Computed values

formula & symmetry & case & functional & remark & result \\
\hline
orthorhombic Y₄S₃O₄ & Amm2 & nitrogen on the oxygen site (N_O) (site 2 of 3), 1-in-12 replacement & CAM-B3LYP & - & computed gap between the highest occupied and lowest unoccupied levels 3.049 eV; total magnetic moment per cell 1 Bohr magnetons; max. atomic spin moment ms 0.753 Bohr magnetons \\
tetragonal Ti₃Cu₂Al & P4/mmm & silver on the copper site (Ag_Cu), 1-in-8 replacement & MACE-MPA-0 (machine-learned potential) & - & energy of substitution 0.48 eV \\
hexagonal La₃CuSnS₇ & P6₃ & zinc on the copper site (Zn_Cu), 1-in-4 replacement & r²SCAN+SOC & doubtful: it includes the strain energy of another functional's geometry & energy of substitution 0.59 eV \\
tetragonal Pt₃Al & P4/mbm & silicon on the platinum site (Si_Pt) (site 3 of 3), 1-in-24 replacement & r2SCAN & - & a 5.477 angstrom; lattice constant c 7.844 angstrom; atomic volume change ΔΩ/Ω0 -0.281 % \\